With r2SCAN+rVV10, we obtain for a Cl atom (bonded to In, and to Hf of the surface) of intact adsorbed InCl3 on amorphous HfO2 with 6.7 OH per nm² (coverage 0.84 per nm²) (remark: one small patch, and a learned potential made the glass) a r(Cl-In) of 2.58 Å, a d(Cl–Hf_surf) of 2.67 Å and a Δz above the uppermost heavy atom of the adsorbate-free surface of -0.5 Å.